Simulation summary

Formula; Case; Method; Remark; Result
adsorbate-free θ-phase TaN(0001) with Ta as the top layer; ordered monolayer of the carboxylic acid C19H38O2 (R-COOH → RCOO* + ½ H2, R = octadecyl); r2SCAN+rVV10 on rev-vdW-DF2 geometries; "this kind of calculation missed its lab check; at one density or more, a carboxylate has bent over, and binds through its carbon too; at one density or more, a packing with broken molecules is lower, so the layer may not last"; most stable coverage by energy per molecule (among 3.84, 4.48 and 5.38) 3.84 molecules/nm²
clean cobalt (0001) surface; ordered monolayer of the thiol C11H25NS (R-SH → RS* + ½ H2, R = 11-aminoundecyl); BEEF-vdW on rev-vdW-DF2 geometries; this kind of calculation missed its lab check; most stable coverage by energy per molecule (among 3.81, 4.76 and 5.44) 3.81 molecules/nm²
bare (110) surface of NiAl; ordered monolayer of the thiol C11H22S (R-SH → RS* + ½ H2, R = undec-10-enyl); optB88-vdW on rev-vdW-DF2 geometries; this kind of calculation missed its lab check; grafting density that minimizes the energy per molecule (candidates 3.46 and 4.33) 3.46 molecules/nm²
clean aluminum (111) surface; ordered monolayer of the thiol C11H24OS (R-SH → RS* + ½ H2, R = 11-hydroxyundecyl); r2SCAN+rVV10 on rev-vdW-DF2 geometries; this kind of calculation missed its lab check; most stable coverage by energy per molecule (among 3.63, 4.15 and 4.84) 3.63 molecules/nm²
hydroxylated α-Al2O3(0001), with 15.3 bridging OH per nm²; ordered monolayer of the aminosilane C10H16F9NSi (O-H* + R-SiMe2(NMe2) → O-SiMe2R* + HNMe2, R = 1H,1H,2H,2H-perfluorohexyl); r2SCAN+rVV10 on rev-vdW-DF2 geometries; this kind of calculation missed its lab check; most stable coverage by energy per molecule (among 2.04, 2.56 and 3.41) 2.04 molecules/nm²
hydroxylated rutile SnO2(110), with 4.7 terminal OH and 4.7 bridging OH per nm²; ordered monolayer of the aminosilane C14H16F17NSi (O-H* + R-SiMe2(NMe2) → O-SiMe2R* + HNMe2, R = 1H,1H,2H,2H-perfluorodecyl); BEEF-vdW on rev-vdW-DF2 geometries; "this kind of calculation missed its lab check; sensitive to the slab's thickness"; grafting density that minimizes the energy per molecule (candidates 2.33 and 3.11) 2.33 molecules/nm²
4H-SiC(0001), with one OH on each top Si atom; ordered monolayer of the silanetriol C6H8O3Si (O-H* + R-Si(OH)3 → O-Si(OH)2R* + H2O, R = phenyl); BEEF-vdW on rev-vdW-DF2 geometries; "this kind of calculation missed its lab check; on the hexagonally stacked one of this polytype's two terraces; the silanes aren't cross-linked"; most stable coverage by energy per molecule (among 3.49, 4.07 and 4.88) 3.49 molecules/nm²
unpassivated (110) face of rutile-structured TiO2; ordered monolayer of the phosphonic acid C11H25O4P (R-PO(OH)2 → RPO3H* + H*, R = 11-hydroxyundecyl, H* on a surface anion); BEEF-vdW on rev-vdW-DF2 geometries; "this kind of calculation missed its lab check; sensitive to the slab's thickness; at one density or more, not every molecule is bonded to the surface; at one density or more, protons moved, so the layer isn't quite the equation's product"; most stable coverage by energy per molecule (among 2.61, 3.49 and 5.23) 2.61 molecules/nm²
bare RuAl(110); ordered monolayer of the sulfonic acid C12H26O3S (R-SO3H → RSO3* + ½ H2, R = dodecyl); r2SCAN+rVV10 on rev-vdW-DF2 geometries; "this kind of calculation missed its lab check; r2SCAN+rVV10's magnetism here may be an artefact"; grafting density that minimizes the energy per molecule (candidates 3.19 and 3.99) 3.19 molecules/nm²
clean niobium (110) surface; ordered monolayer of the phosphonic acid C4H11O3P (R-PO(OH)2 → RPO3H* + ½ H2, R = butyl); BEEF-vdW on rev-vdW-DF2 geometries; this kind of calculation missed its lab check; most stable coverage by energy per molecule (among 3.72, 4.34 and 5.21) 3.72 molecules/nm²
clean silver (111) surface; ordered monolayer of the amine C10H6F17N (R-NH2 → RNH2*, R = 1H,1H,2H,2H-perfluorodecyl); optB88-vdW on rev-vdW-DF2 geometries; this kind of calculation missed its lab check; most stable coverage by energy per molecule (among 2.32, 2.78 and 3.47) 2.78 molecules/nm²
bare CoSi2(111), ending in a Si-Co-Si trilayer; ordered monolayer of the amine C6H7N (R-NH2 → RNH2*, R = phenyl); BEEF-vdW on rev-vdW-DF2 geometries; "this kind of calculation missed its lab check; at one density or more, not every molecule is bonded to the surface"; grafting density that minimizes the energy per molecule (candidates 3.28 and 4.1) 3.28 molecules/nm²
HfO2(001) (monoclinic, clean surface); ordered monolayer of the carboxylic acid C7H5F9O2 (R-COOH → RCOO* + H*, R = 1H,1H,2H,2H-perfluorohexyl, H* on a surface anion); BEEF-vdW on rev-vdW-DF2 geometries; "this kind of calculation missed its lab check; at one density or more, includes a rearrangement of the surface"; most stable coverage by energy per molecule (among 1.9, 2.53 and 3.79) 1.90 molecules/nm²
Si(111), with one OH on each top Si atom; ordered monolayer of the silanetriol C10H7F17O3Si (O-H* + R-Si(OH)3 → O-Si(OH)2R* + H2O, R = 1H,1H,2H,2H-perfluorodecyl); r2SCAN+rVV10 on rev-vdW-DF2 geometries; "this kind of calculation missed its lab check; the silanes aren't cross-linked"; most stable coverage by energy per molecule (among 2.23, 2.61 and 3.13) 3.13 molecules/nm²
unpassivated (001) face of β-Mo2N; ordered monolayer of the amine C8H19N (R-NH2 → RNH2*, R = octyl); optB88-vdW on rev-vdW-DF2 geometries; "this kind of calculation missed its lab check; r2SCAN+rVV10's magnetism here may be an artefact"; grafting density that minimizes the energy per molecule (candidates 3.69 and 5.54) 3.69 molecules/nm²